DFT results

Q: What does r2SCAN with HSE06 band edges give for interstitial H in alpha-Al2O3 in R-3c (in the growth that favours it most)?
A: The formation energy at the VBM for charge state +1 is -1.54 eV, the formation energy at the VBM for charge state 0 is 4.38 eV and the formation energy at the VBM for charge state -1 is 9.48 eV.

Q: What does r²SCAN give for the (001) face of tetragonal CeCd in P4/mmm (Ce-terminated, with Cd beneath)?
A: The E$_{vac}$ − E$_{F}$ is 3.00 eV.

Task: estimate the HSE result for a Sc substitutional on Si neighboring a Be substitutional on Si in 4H-carborundum in P6$_{3}$mc (remark: Be_Si–Sc_Si(+1) can rearrange into a lower defect; Be_Si–Sc_Si can rearrange into a lower defect).
Answer: complex binding energy for p-type limit, E$_{F}$ = E$_{v}$ (> 0 is attractive) 1.39 eV

Task: estimate the r²SCAN result for tetragonal Mo$_{5}$As$_{4}$ in I4/m.
Answer: Mo–As nearest-neighbor distance 2.49 Å and distance between nearest molybdenum atoms 2.79 Å